Computed values

| crystal | case | method | remark | result |
|---|---|---|---|---|
| non-crystalline SiO₂ with 4.1 surface OH groups per square nanometer | reaction O-H* + Zr(NMe2)4 → O-Zr(NMe2)3* + HNMe2 (Zr(NMe2)4 = tetrakis(dimethylamido)zirconium) at a full inhibitor layer of (dimethylamino)trimethylsilane (bound by SiMe3(NMe2) + H* → SiC3H9* + C2H7N; 2.8 per nm²), 1.45 nm² cell | rev-vdW-DF2//r2SCAN+rVV10 | not checked against measurements; one patch of a glass that a learned potential made; the slab has a lower form | transition-state level, with the zero of energy at the separated reactants 0.99 eV; activation barrier from the adsorbed state 1.60 eV; reaction energy before product desorption, relative to the separated reactants 0.37 eV; overall reaction energy, separated reactants to separated products 0.46 eV |
| non-crystalline HfO₂ with 6.7 surface OH groups per square nanometer | reaction [C4H9S]* + MoO2Cl2 → Cl* + [C4H9S]MoO2Cl at a full inhibitor layer of butanethiol (bound by BuSH + OH* → C4H9S* + H2O; 3.3 per nm²), less one molecule per cell,, 1.19 nm² cell | HSE06-D3(BJ)//r2SCAN+rVV10 | not checked against measurements; from a constrained structure, not a true saddle; one patch of a glass that a learned potential made; the constraint may raise the top | transition-state level, with the zero of energy at the separated reactants -1.03 eV; activation barrier from the adsorbed state 0.32 eV |
| amorphous Si3N4 with 4.3 NH2 and 4.3 NH per nm² | reaction N-H* + MoCl5 → N-MoCl4* + HCl at a full inhibitor layer of HCOOH (bound by HCOOH + NH2* → CHO2* + NH3; 4.3 per nm²), 1.16 nm² cell | rev-vdW-DF2//r2SCAN+rVV10 | not checked against measurements; its edge-sharing tetrahedra may be unusually reactive; one patch of a glass that a learned potential made; the slab has a lower form | transition-state level, with the zero of energy at the separated reactants 0.26 eV; activation barrier from the adsorbed state 1.18 eV; inhibitor-induced shift in transition-state energy (inhibited minus uninhibited surface, each at its best site) 1.10 eV; reaction energy before product desorption, relative to the separated reactants -0.86 eV; overall reaction energy, separated reactants to separated products -0.54 eV |
| bare W(110) | reaction [C2H3O2]* + MoOF4 → F* + [C2H3O2]MoOF3* at a full inhibitor layer of acetic acid (bound by AcOH → C2H3O2* + ½ H2; 7.4 per nm²), 1.48 nm² cell | r2SCAN+rVV10 | not checked against measurements; a higher saddle may lie on the way; from a constrained structure, not a true saddle | transition-state level, with the zero of energy at the separated reactants 1.10 eV |
| clean ruthenium (0001) surface | reaction [C2H3O2]* + Ru(EtCp)(NC4H4) → EtCp* + [C2H3O2]Ru(NC4H4)* (Ru(EtCp)(NC4H4) = (ethylcyclopentadienyl)(pyrrolyl)ruthenium) at a full inhibitor layer of acetic acid (bound by AcOH → C2H3O2* + ½ H2; 7.6 per nm²), 1.57 nm² cell | optB88-vdW//r2SCAN+rVV10 | not checked against measurements; from a constrained structure, not a true saddle | transition-state level, with the zero of energy at the separated reactants 7.30 eV; activation barrier from the adsorbed state 8.00 eV |
| non-crystalline Al₂O₃ with 7.2 surface OH groups per square nanometer | reaction [CH3O3S]* + MoCl5 → Cl* + [CH3O3S]MoCl4 at a full inhibitor layer of methanesulfonic acid (bound by MeSO3H + OH* → CH3SO3* + H2O; 3.6 per nm²), 1.11 nm² cell | optB88-vdW//r2SCAN+rVV10 | not checked against measurements; from a constrained structure, not a true saddle; one patch of a glass that a learned potential made; the slab has a lower form; the true top may be higher | transition-state level, with the zero of energy at the separated reactants 0.03 eV; activation barrier from the adsorbed state 1.19 eV |
| non-crystalline TiO₂ with 4.1 surface OH groups per square nanometer | reaction Ru(tmm)(CO)3 → Ru(tmm)(CO)2* + CO (Ru(tmm)(CO)3 = tricarbonyl(trimethylenemethane)ruthenium) at a full inhibitor layer of butylphosphonic acid (bound by BuPO3H2 + OH* → PC4H10O3* + H2O; 3.4 per nm²), 1.46 nm² cell | HSE06-D3(BJ)//r2SCAN+rVV10 | not checked against measurements; one patch of a glass that a learned potential made | transition-state level, with the zero of energy at the separated reactants 1.71 eV; activation barrier from the adsorbed state 2.46 eV; inhibitor-induced shift in transition-state energy (inhibited minus uninhibited surface, each at its best site) 0.90 eV; reaction energy before product desorption, relative to the separated reactants 1.11 eV; overall reaction energy, separated reactants to separated products 1.26 eV |
| bare TiN(100) | reaction MoF6 → MoF5* + F* at a full inhibitor layer of aniline (bound by aniline → C6H6N* + ½ H2; 4.5 per nm²), less one molecule per cell,, 1.78 nm² cell | optB88-vdW//r2SCAN+rVV10 | not checked against measurements; from a constrained structure, not a true saddle; the top may be a constrained point on the way into the layer | transition-state level, with the zero of energy at the separated reactants -1.30 eV; inhibitor-induced shift in transition-state energy (inhibited minus uninhibited surface, each at its best site) 2.66 eV |
| bare Mo(110) | reaction [C4H10N]* + MoO2Cl2 → Cl* + [C4H10N]MoO2Cl* at a full inhibitor layer of butylamine (bound by BuNH2 → C4H10N* + ½ H2; 5.9 per nm²), 1.54 nm² cell | rev-vdW-DF2//r2SCAN+rVV10 | not checked against measurements; the top may be a constrained point on the way into the layer | transition-state level, with the zero of energy at the separated reactants 2.06 eV |